When monolayer PtTe₂ stacked on monolayer BiI₃ is calculated with HSE06 with r2SCAN's spin-orbit shift (remark: unreliable, as it has next to no gap), the theoretical band gap of BiI₃ is 2.16 eV and the theoretical band gap of PtTe₂ is 0.646 eV.
We ran r2SCAN+rVV10 with HSE06 band edges on a CuInTe₂(103) [I4̄2d]/WS₂(0001) [P6₃/mmc] stack and found that its VBO (CuInTe₂ relative to WS₂) is 0.600 eV and its CBO (CuInTe₂ relative to WS₂) is -0.0723 eV.
When the Pd₇Se₂(001) [P2₁/c]/MgAl₂O₄(110) [Fd3̄m] interface is calculated with r2SCAN+rVV10 (remark: this method failed a lab check: work of separation), the work of separation (WoS) is 1.08 J m-2.
When a BeAl₂O₄(010) [Pnma]/CdTe(100) [F4̄3m] stack is calculated with r2SCAN+rVV10 with HSE06 band edges, the VBO (BeAl₂O₄ relative to CdTe) is -3.64 eV and the CBO (BeAl₂O₄ relative to CdTe) is 3.48 eV.
When the Ti₂AlC(0001) [P6₃/mmc]/SiC(110) [F4̄3m] interface, lattice match 3 is calculated with r2SCAN+rVV10, the shortest nearest-neighbor distance across the interface is 2.11 Å and the interface dipole is -0.300 eV.
When Fd-3m YNi2(110) on P21/m HfS3(001) is calculated with r2SCAN+rVV10, the shortest nearest-neighbor distance across the interface is 2.17 Å and the interface dipole is -0.950 eV.
When Pd(111)/matlockite-type LaOBr(001) is calculated with r2SCAN+rVV10 with HSE06 band edges, the electron Schottky barrier is 1.90 eV.
When Fm-3m Ag(110) on I4122 CdAs2(100), fit 3 is calculated with r2SCAN+rVV10, the shortest nearest-neighbor distance across the interface is 2.53 Å and the interface dipole is 0.509 eV.
When Pt₂PdSi [Cmcm, #63] is calculated with r2SCAN meta-GGA, the elastic shear modulus is 41 GPa and the E is 116 GPa.
When Fm-3m Al(100) on Pm-3m Sr3SnO(100) is calculated with r2SCAN+rVV10, the work of separation (WoS) is 1.41 J m-2, the shortest nearest-neighbor distance across the interface is 3.31 Å and the CPD is 1.44 eV.
When Hf3AlC [Cmcm] is calculated with r2SCAN meta-GGA, the elastic shear modulus is 109 GPa and the E is 264 GPa.
When the WB(001) [I4₁/amd]/Cu₃Sn(001) [Pmmn] interface is calculated with r2SCAN+rVV10, the work of separation (WoS) is 2.57 J m-2, the shortest nearest-neighbor distance across the interface is 2.12 Å and the CPD is 0.0889 eV.
When a SiGe(110) [F4̄3m]/GaAs(100) [F4̄3m] stack, lattice match 2 is calculated with r2SCAN+rVV10 with HSE06 band edges, the VBO (SiGe relative to GaAs) is 0.517 eV and the CBO (SiGe relative to GaAs) is 0.219 eV.
When NiS(101̄1) [R3m] on a PbF₄(001) [I4/mmm] substrate is calculated with r2SCAN+rVV10 with HSE06 band edges (remark: this method failed a lab check: a barrier's change between two metals on one substrate), the electron Schottky barrier is 0.0831 eV and the hole Schottky barrier is 3.67 eV.
When R-3 Pd20Te7(10-11) on R-3m TlBiTe2(11-20) is calculated with r2SCAN+rVV10 (remark: this method failed a lab check: work of separation), the work of separation (WoS) is 1.41 J m-2.
When P63/mmc Ru(0001) on R3m KNO3(11-20) is calculated with r2SCAN+rVV10, the shortest nearest-neighbor distance across the interface is 2.15 Å and the interface dipole is 2.00 eV.
When the Fe₃O₄(110) [Fd3̄m]/ScPt(110) [Pm3̄m] interface is calculated with r2SCAN+rVV10, the work of separation (WoS) is 2.96 J m-2, the shortest nearest-neighbor distance across the interface is 2.00 Å and the CPD is 1.47 eV.
We ran a dielectric-dependent hybrid + SOC on the junction between Sr₀.₅Ca₀.₅Zr₀.₇₅Sn₀.₂₅O₃ and Ba₀.₅Sr₀.₅HfO₃, (001) orientation, at the in-plane lattice constant of SrHf₀.₇₅Ti₀.₂₅O₃ and found that its VBO (Sr₀.₅Ca₀.₅Zr₀.₇₅Sn₀.₂₅O₃ relative to Ba₀.₅Sr₀.₅HfO₃) is -0.124 eV, its theoretical band gap of Sr₀.₅Ca₀.₅Zr₀.₇₅Sn₀.₂₅O₃ is 6.43 eV and its theoretical band gap of Ba₀.₅Sr₀.₅HfO₃ is 6.00 eV.
When LaGa₂(0001) [P6/mmm] on a Cu₂HgSiS₄(010) [Pmn2₁] substrate is calculated with r2SCAN+rVV10 with HSE06 band edges (remark: this method failed a lab check: a barrier's change between two metals on one substrate), the electron Schottky barrier is 0.686 eV and the hole Schottky barrier is 0.954 eV.
We ran r2SCAN with HSE06 band edges on the RuO₂/GaAs(001) metal-semiconductor junction (remark: this method failed a lab check: a barrier's change between two contacts on one III–V crystal; this method failed a lab check: a barrier's change between two nitrides or other such compounds on Si or Ge) and found that its electron Schottky barrier is 1.29 eV and its hole Schottky barrier is -0.0618 eV. Experimentally, RuO2 on GaAs has a Schottky barrier for electrons of 0.7 eV (n-type).
We ran r2SCAN+rVV10 on the NbN(100) [Fm3̄m]/Cu₂MgSiSe₄(010) [Pmn2₁] interface and found that its shortest nearest-neighbor distance across the interface is 1.90 Å and its interface dipole is -1.04 eV.
When the Rh₂P(110) [Fm3̄m]/CaZrO₃(100) [Pnma] interface is calculated with r2SCAN+rVV10, the shortest nearest-neighbor distance across the interface is 2.04 Å and the interface dipole is 0.653 eV.
We ran r2SCAN+rVV10 on Pm-3m SrTl(110) on F-43m TiNiSn(110) and found that its shortest nearest-neighbor distance across the interface is 2.86 Å and its interface dipole is -1.11 eV.
When NaCl-type lanthanum monoxide is calculated with r2SCAN, for its lowest face, the surface energy is 0.85 J m-2 and the work function is 2.47 eV.
We ran r2SCAN+rVV10 with HSE06 band edges on P-3m1 Ba5Nb4O15(0001) on Fd-3m Si(111) and found that its VBO (Ba₅Nb₄O₁₅ relative to Si) is -1.74 eV and its CBO (Ba₅Nb₄O₁₅ relative to Si) is 1.24 eV.
We ran r2SCAN+rVV10 on the YAg(110) [Pm3̄m]/TiRu(110) [Pm3̄m] interface and found that its work of separation (WoS) is 3.26 J m-2, its shortest nearest-neighbor distance across the interface is 2.84 Å and its CPD is -1.16 eV.
When Nb(110) [Im3̄m] on a LiNbO₃(112̄0) [R3c] substrate is calculated with r2SCAN+rVV10 with HSE06 band edges (remark: this method failed a lab check: a barrier's change between two metals on one substrate), the electron Schottky barrier is 0.911 eV and the hole Schottky barrier is 4.12 eV.
When the junction between Zn₀.₄₃₇₅Cd₀.₅₆₂₅Se and Zn₀.₁₂₅Cd₀.₂₅Mg₀.₆₂₅S₀.₆₂₅Se₀.₃₇₅, (001) orientation, at the in-plane lattice constant of InP is calculated with HSE06 + SOC, the CBO (Zn₀.₁₂₅Cd₀.₂₅Mg₀.₆₂₅S₀.₆₂₅Se₀.₃₇₅ relative to Zn₀.₄₃₇₅Cd₀.₅₆₂₅Se) is 0.641 eV, the VBO (Zn₀.₄₃₇₅Cd₀.₅₆₂₅Se relative to Zn₀.₁₂₅Cd₀.₂₅Mg₀.₆₂₅S₀.₆₂₅Se₀.₃₇₅) is 0.697 eV, the theoretical band gap of Zn₀.₄₃₇₅Cd₀.₅₆₂₅Se is 1.68 eV and the theoretical band gap of Zn₀.₁₂₅Cd₀.₂₅Mg₀.₆₂₅S₀.₆₂₅Se₀.₃₇₅ is 3.02 eV.
We ran r2SCAN+rVV10 on Au(001)/rock salt-type BaO(001) and found that its interfacial distance is 2.67 Å.
When P63/mmc TlInS2(0001) on F-43m GaAs(111)B is calculated with r2SCAN+rVV10, the work of separation (WoS) is 0.612 J m-2, the shortest nearest-neighbor distance across the interface is 2.35 Å and the interface dipole is -1.07 eV.
When the C(111) [Fd3̄m]/P(010) [Cmce] interface is calculated with r2SCAN+rVV10, the shortest nearest-neighbor distance across the interface is 1.91 Å.
We ran r2SCAN+rVV10 with HSE06 band edges on Fm-3m Ag(111) on P-3m1 Ge2Sb2Te5(0001) (remark: this method failed a lab check: a barrier's change between two metals on one substrate) and found that its electron Schottky barrier is -0.133 eV and its hole Schottky barrier is 0.466 eV.